Simulation summary

| Formula | System | Functional | Remark | Molecular adsorption energy (negative if bound) [eV] |
|---|---|---|---|---|
| clean Mo(110) | bis(ethylbenzene)molybdenum adsorbed on a full inhibitor layer of butylphosphonic acid (bound by BuPO3H2 → PC4H10O3* + ½ H2; 5.9 per nm²), less one molecule per cell,, 1.54 nm² supercell | rev-vdW-DF2//r²SCAN+rVV10 | not checked against measurements; the reference layer relaxed to a lower form | -0.52 |